Simulation summary

Q: What does r2SCAN+rVV10 give for the reaction Br* + H* → HBr(g) (recombinative desorption) at two neighbouring rebonded atoms at a step's foot (Si-Br and Ge-H) on otherwise clean silicon (001) surface with (2×1) terraces separated by rebonded SB steps (periodic surface cell, 4.73 nm²) (remark: a structure isn't fully relaxed; the steps were kept buckled, though a level form with spins is lower in some methods)?
A: The zero-point energy correction to the reaction energy to the separated products is -0.08 eV.

Q: What does r2SCAN+rVV10 give for the reaction SiH2CH3* + H* → SiH2* + CH4(g) (elimination from an adsorbed fragment; the group's CH3 leaves with the other site's H) at two neighbouring atoms of a step's edge (Si-SiH2CH3 and Si-H) on H-covered Si(001)-(2×1) with unrebonded SB step edges, apart from the reacting sites (periodic surface cell, 4.73 nm²) (remark: the path's product lies well above the lowest)?
A: The zero-point energy correction to the reaction energy to the separated products is -0.04 eV.